Simulation summary

MACE-MPA-0 (machine-learned potential) gives Sn substituting for As in Al2AsSb (P-4m2) (1 in 8) a substitution energy of 1.34 eV.
GGA-PBEsol gives a substitutional antimony impurity at the silicon site (site 2 of 2) in Ge5 Si3 Sn2 (I-4m2) (substitution level 1/9) a substitution energy of 0.61 eV.
RPBE gives a substitutional lead impurity at the titanium site in C4 Si2 Ta1 Ti1 (P3m1) (substitution level 1/4) (remark: doubtful: it includes the strain energy of another functional's geometry) a substitution energy of 4.37 eV.
AM05 gives a substitutional gallium impurity at the silicon site in C2 Si1 Zr1 (R3m) (substitution level 1/7) (remark: doubtful: it includes the strain energy of another functional's geometry) a substitution energy of 1.62 eV.
r2SCAN+rVV10 predicts that a substitutional phosphorus impurity at the oxygen site (3-fold site) in Ag4 O4 Pb1 Sr1 (C2) (substitution level 1/12) (remark: doubtful: it includes the strain energy of another functional's geometry) has a substitution energy of 2.95 eV.
SevenNet-l3i5 (machine-learned potential) gives a substitutional niobium impurity at the zirconium site in monoclinic ZrO2 (P21/c) (substitution level 1/8) a substitution energy of 3.22 eV.
PBE+D3(BJ) predicts that a substitutional calcium impurity at the cadmium site in Cd1 F8 Sr3 (Pm-3m) (substitution level 1/4) (remark: doubtful: it includes the strain energy of another functional's geometry) has a substitution energy of -5.53 eV.
PET-OMat-S (machine-learned potential) gives a substitutional titanium impurity at the chromium site in C15 NbCr2 (substitution level 1/16) a substitution energy of 0.01 eV.
PET-OMat-S (machine-learned potential) gives a substitutional aluminum impurity at the silicon site (site 2 of 2) in Hf1 O8 Si2 Sn1 (I-4m2) (substitution level 1/6) a substitution energy of 2.15 eV.
GGA-PBE predicts that a substitutional hafnium impurity at the titanium site in Ge1 Mg2 O6 Ti1 (R3) (substitution level 1/4) (remark: doubtful: it includes the strain energy of another functional's geometry) has a substitution energy of -0.72 eV.
PET-OMat-S+D3(BJ) (machine-learned potential) predicts that a substitutional zinc impurity at the gallium site in Al1 As1 Ga1 Sb1 (Pmm2) (substitution level 1/8) has a substitution energy of 0.42 eV.
GGA-PBE gives barium at a substitutional site in body-centered cubic Rb (substitution level 1/32) a substitution energy of 0.54 eV.
GGA-PBEsol predicts that a substitutional tin impurity at the aluminum site (site 1 of 7) in Al7 As5 P2 (R3m) (substitution level 1/21) (remark: doubtful: it includes the strain energy of another functional's geometry) has a substitution energy of 1.69 eV.
GGA-PBE predicts that Pb substituting for Sn (site 1 of 3) in Au2CuSn3 (P-3m1) (1 in 18) (remark: doubtful: it includes the strain energy of another functional's geometry) has a substitution energy of 0.24 eV.
GGA-PBEsol predicts that a substitutional antimony impurity at the sulfur site in O1 S1 Zr1 (P213) (substitution level 1/8) has a substitution energy of 4.14 eV.
PET-MAD-S 1.6 (machine-learned potential) predicts that a substitutional germanium impurity at the aluminum site (site 1 of 3) in Al2 Ga1 P3 (C222) (substitution level 1/8) has a substitution energy of 1.54 eV.